DFT results

## GaAs, iron in an interstitial position, charge +2, spin 2, about C3v symmetry, nucleus: As with 1 Fe at 2.48 Å and 4 Ga at 2.51 to 2.55 Å, 2.48 Å from the atom with the most spin, mean of 3 alike
PBEsol on HSE06 geometries results
quadrupole coupling eQVzz/h of ⁷⁵As: -20.5 MHz
net spin on the atom (in its Voronoi cell): 0.121 electrons